Simulation summary

| Crystal | Space group | Case | Functional | Result |
|---|---|---|---|---|
| Ni₂Ta₈O₁₅ | C2/c | - | r2SCAN meta-GGA | shear modulus 93 GPa; Young's modulus 243 GPa |
| Mn₃FeAl₄ | P4/mmm | (110) slab | r2SCAN meta-GGA | work function 4.52 eV |